Simulation summary

| Crystal | Space group | System | Method | Remark | Result |
|---|---|---|---|---|---|
| Al3Ni2 | P-3m1, trigonal | La substituting for Al, lowest of the nonequivalent sites, elemental-reference or zero-vacancy-energy bounds for the rich limits, equilibrium with other compounds disregarded | r2SCAN meta-GGA | not checked against measurements | La impurity formation energy in the Ni-rich limit, referenced to bulk La 1.66 eV; La impurity formation energy in the Al-rich limit, referenced to bulk La 2.73 eV |
| loss of one Br atom from adsorbed MoO2Br2 to the Mo(110) surface, leaving MoO2Br* and Br*, at a CO precoverage of 10.7 per nm² | - | 1.12 nm² of surface per periodic cell | rev-vdW-DF2 | this method missed its lab check on clean surfaces' barriers; it may split as it lands; the saddle has no imaginary mode on a rigid slab | Ea from the adsorbed reactant 0.44 eV |
| (2×2)-O/Ru(0001), 0.25 ML in hcp hollow sites | - | band of the wag of CH2 bonded to C and Ru (mixed with the bend of CH bonded to two C and Pt; one mode per cell) at the reacting site after the step Pt(MeCp)Me3 → C9H15Pt* + H* (Pt(MeCp)Me3 dissociates at a C-H bond of the ring's methyl), cell covering 1.0 square nanometres | rev-vdW-DF2 | such values missed their lab check in r2SCAN+rVV10; the product may have lower forms | harmonic vibrational frequency 1049 cm^-1 |
| wurtzite AlN | - | Si substituting for Al next to Ti substituting for Al, spin-3/2 center with charge -1 and roughly C1 symmetry | r2SCAN on HSE06 geometries | - | total aluminum spin population 0.58 electrons; total nitrogen spin population 0.56 electrons; total silicon spin population 0.04 electrons; total titanium spin population 1.82 electrons |
| (Li, Nb)-codoped GaN in the rocksalt structure (16.7% and 16.7% of cation sites, respectively) | - | cell and ions relaxed to zero stress, single Ga32Li8Nb8N48 SQS cell | r2SCAN+rVV10 | - | CN_eff(Ga) 5.6; mean bond length at Ga sites 2.094 angstrom; CN_eff(Nb) 5.1; mean bond length at Nb sites 2.060 angstrom; CN_eff(Li) 5.8; mean bond length at Li sites 2.205 angstrom |
| amorphous In-Ga oxide (In:Ga = 1:1) | - | Ga atom (with a share of the trapped electrons; neighbours O at 1.90, 1.93 and 1.93 Å; nearest metal Ga at 2.66 Å; 1.64 Å from the defect) at an O vacancy (charge 0; the missing O was bonded to 3 Ga; nearest metals Ga at 1.5 Å, Ga at 1.6 Å, Ga at 2.4 Å, In at 3.4 Å and Ga at 3.4 Å) | LAK on r2SCAN geometries | such values missed their lab check; a learned potential made the glass | gallium-71 quadrupolar coupling C_Q -17.8 MHz; asymmetry ηQ of the quadrupole coupling tensor 0.51 |
| amorphous Ga-Zn oxide (Ga:Zn = 2:1) | - | O atom (bonded to 2 Ga and 1 Zn at 1.80 to 2.12 Å), defect-free, quenched sample 3 | HSE06 on r2SCAN geometries | such values missed their lab check; a learned potential made the glass | ¹⁷O quadrupole coupling C_Q (eQV_zz/h) 3.55 MHz |
| Rh(acac)(cod) adsorbed on Rh(211) precovered with 4.5 Si per nm² | - | 1.78 nm² cell, acac: acetylacetonate, cod: 1,5-cyclooctadiene | optB88-vdW//rev-vdW-DF2 | the same calculation in rev-vdW-DF2 missed its lab check on clean surfaces | binding energy to the surface (negative if bound) -3.19 eV |
| Si3N4(0001) (β phase, NH2: 6.0 nm⁻², NH: 6.0 nm⁻²) | - | surface N atom (bonded to 2 H and Si, and to Hf of the adsorbate; donating an H bond to N; 0.1 Å below the adsorbate-free surface's top heavy atom; one of 3 alike) beside the adsorbed product of the step Hf-N-H* + Si2Cl6 → Hf-N-Si(SiCl3)Cl2* + HCl (earlier: HfCl4 binds at N-H and loses Cl as HCl, then NH3 replaces the grafted group's Cl with NH2, releasing HCl (three times); SiCl3 = trichlorosilyl), adsorbed at an areal density of 0.67/nm² | r2SCAN+rVV10 | the product may have lower forms | shortest N–H bond length 1.02 angstrom; longest N–H bond length 1.04 angstrom; nitrogen–silicon bond length 1.79 angstrom; length of the N-Hf bond to the adsorbed species 2.29 angstrom; H···N distance of the donated hydrogen bond 2.00 angstrom |
| gaseous Fe(acac)2 | - | name: bis(acetylacetonato)iron | G0W0@ωB97X-D3(BJ)//ωB97X-D3(BJ) | not checked against measurements | BE of occupied level 13 (levels counted from the highest, degeneracies grouped) 12.2 eV; BE of occupied level 14 (levels counted from the highest, degeneracies grouped) 12.5 eV; BE of occupied level 15 (levels counted from the highest, degeneracies grouped) 12.6 eV; BE of occupied level 16 (levels counted from the highest, degeneracies grouped) 12.7 eV; BE of occupied level 17 (levels counted from the highest, degeneracies grouped) 13.1 eV; BE of occupied level 18 (levels counted from the highest, degeneracies grouped) 13.6 eV |
| glassy Ga2O3 | - | Ga atom (with a share of the trapped electrons; neighbours O at 1.89, 1.89 and 2.01 Å; nearest metal Ga at 2.53 Å; 1.37 Å from the defect) at an O vacancy (charge 0; the missing O was bonded to 3 Ga; nearest metals Ga at 1.4 Å, Ga at 1.5 Å, Ga at 2.3 Å, Ga at 3.3 Å and Ga at 3.3 Å) | r2SCAN meta-GGA | not checked against measurements; a learned potential made the glass; with the core hole its sign may differ | initial-state ΔBE(Ga 1s) vs. the Ga mean in the defect-free film 0.22 eV; defect-induced initial-state shift in the Ga 1s binding energy of the same atom 0.01 eV |
| three-coordinate B bonded to three Ge atoms in place of a dangling-bond Ge near the GeO2/Ge(001) boundary | - | 0.8 Å on the germanium side of interface no. 1 | HSE06 hybrid DFT | one site in one model; one charge is only metastable; this method missed its lab check | thermodynamic transition level ε(-1/-2) relative to the Ge valence band maximum 0.99 eV |
| Cr atom inserted into amorphous InGaZnO4 | - | ensemble mean over amorphous models, lowest-energy site in each | HSE06 on r2SCAN geometries | not checked against measurements; a learned potential made the glass | (4+/3+) defect level above the top of the valence band 0.76 eV |
| ZrHfO4 | Pc, monoclinic | C substituting for O next to N substituting for O, polar orthorhombic phase, Hf and Zr in alternate (001) planes, charge 0, spin 1/2, on the O site with 2 Hf and 2 Zr at a mean 2.19 Å and the O site with 2 Hf and 2 Zr at a mean 2.19 Å, about C1 symmetry, nucleus: N with 1 C at 1.43 Å, 2 Zr at 2.15 to 2.17 Å and 2 Hf at 2.41 to 2.56 Å, part of the defect, 1.43 Å from the atom with the most spin | PBEsol on HSE06 geometries | - | ¹⁴N Fermi contact hyperfine constant 1.44 MHz; axial part b of the ¹⁴N hyperfine interaction (A∥ = a_iso + 2b) 7.60 MHz; spin-up minus spin-down electron count in the atom's Voronoi cell 0.165 electrons |
| sapphire (Al2O3) | - | Ge substituting for Al next to Zr substituting for Al, charge -1, spin 1/2, about C3 symmetry, nucleus: O with 3 Al at 1.82 to 1.92 Å and 1 Ge at 2.00 Å, 2.0 Å from the atom with the most spin, mean of 3 alike | HSE06 hybrid DFT | - | smallest-magnitude principal value of the ¹⁷O hyperfine tensor -41.1 MHz; ¹⁷O principal hyperfine coupling constant (middle by magnitude) -41.6 MHz; ¹⁷O principal hyperfine coupling constant (largest in magnitude) -73.8 MHz; core correction A1c to the ¹⁷O Fermi-contact hyperfine coupling 7.56 MHz |
| surface reaction MoBr2_ads + H_ads → MoBr_ads + HBr_ads on Si-terminated Mo5Si3(110) | - | - | rev-vdW-DF2 | this method missed its lab check; no saddle, and the path may rise further; the top lies below the separated reactants or products | energy of the highest point on the proposed path relative to the reactants adsorbed separately 2.47 eV |
| La2Hf2O7 with an amorphous structure | - | reaction La-O + HCl → La-Cl + H-O of one molecule with one La-O bond, at one typical 2.55 Å bond of the attacked LaO8 unit, leaving-group O attached to 2 Hf and 2 La, its other bonds at 95°, 99° and 129° to this one | rev-vdW-DF2 on r2SCAN+rVV10 geometries | the same calculation in r2SCAN+rVV10 missed its lab check on reaction energies; a learned potential made the glass; other bonds change too; the search is unsure in glasses with a metal; the molecule falls apart with no barrier; the attacked bond doesn't fully break | reaction energy ΔE referenced to the isolated molecule and the bare glass, negative if favorable -0.72 eV |
| ferroelectric LiNbO3 | R3c | Sn on Nb's site | r2SCAN meta-GGA | - | number of unpaired electrons per defect of charge +2 1; number of unpaired electrons per defect of charge +1 0.0; on-site magnetic moment of Sn in the +2 charge state, integrated over the PAW sphere -0.01 μB |
| aqueous Sn-O scission with HF as the etching species (Sn(OH)2F-OSn(OH)3 cluster for SnO2) | - | 1 M etchant, 3 extra explicit solvent waters, competing path to the lowest found, bond from metal to incoming group forms first | LC-ωPBE-D3(BJ)/SMD//B3LYP-D4 | this method missed its lab check; the metal has fewer neighbors than in many solids, so may react far more easily than its film; the metal may hold too few waters; ωB97M-V's barriers on metals are below measured ones; forms with a further bridge, which can be much lower, were left out | free energy of activation ΔG_act (25 °C, max. rise from reactants or any prior minimum) 67.2 kJ/mol |
| amorphous multicomponent oxide with In, Ga and Zn cations in a mole ratio of 3:2:1 | - | O atom (neighbours Ga at 1.89 Å (which has 3 O), Zn at 1.93 Å (4 O), In at 2.11 Å (5 O); 3.18 Å from the defect) at an O vacancy (charge 0; the missing O was bonded to 2 In, 1 Ga and 1 Zn; nearest metals Zn at 1.7 Å, Ga at 1.7 Å, In at 2.6 Å, In at 3.0 Å and In at 3.7 Å), smeared by 1 eV, energy axis anchored to the peak position measured for ZnO | r2SCAN with a full core hole | such values missed their lab check; a learned potential made the glass | X-ray absorption peak energy Ep (O K edge, 5th of 5 peaks) 544.5 eV |
| aqueous hydrolysis of the Si-O bond joining SiF3 and OSi(CH3)3 in a silylated-oxide or low-k-film cluster model, with water as the only reagent | - | associative pathway in pure water, 3 extra explicit H2O | ωB97M-V/SMD//B3LYP-D4 | this method missed its lab check | free energy of activation ΔG_act (25 °C, max. rise from reactants or any prior minimum) 41.1 kJ/mol; log10 of the Eyring rate constant per bond (s⁻¹) in pure water at 25 °C 5.6 |
| a shorted capacitor of polar (Pca21) Hf0.5Zr0.5O2 (001) between Ti-ended TiN(111) electrodes | - | 8 cation planes thick, ordered alloy, rock-salt TiN strained to fit the film, single domain, polarization counted from cubic fluorite, with Ga in place of all the outermost cations and 1/2 O removed for each outermost cation at its top interface, polarized away from the top interface, planes counted from the interface that the polarization points away from | r2SCAN+rVV10 | not checked against measurements; an interface reacted; the film became distorted at an interface | mean cation Bader charge q_Bader in cation plane 1 0.98 e; mean cation Bader charge q_Bader in cation plane 2 2.68 e; mean cation Bader charge q_Bader in cation plane 3 2.68 e; mean cation Bader charge q_Bader in cation plane 4 2.68 e; mean cation Bader charge q_Bader in cation plane 5 2.68 e; mean cation Bader charge q_Bader in cation plane 6 2.65 e |
| the gas-phase ion-pair formation e⁻ + Cr(CO)5(PF3) → Cr(CO)5⁺ + PF3⁻ + e⁻ | - | - | B2GP-PLYP-D3(BJ)//ωB97X-D3(BJ) | not checked against measurements; the double hybrid and the other functionals disagree; a ground state's spin is unsure | thermochemical reaction threshold ΔE(0 K) 11.27 eV |
| H/Ge(100)-(2×1) (1 ML, one H per dimer atom) | - | Xe atom (no bond to the surface) of reacted XeF2 (split into Xe (with no bond to the surface) and 2 × F (on Ge)), adsorbed at an areal density of 0.78/nm² | HSE06 ΔSCF on r2SCAN+rVV10 geometries | not checked against measurements; other products may be lower | Xe 3d5/2 BE shift from Xe with 2 bonded F neighbors in XeF2 vapor -4.81 eV |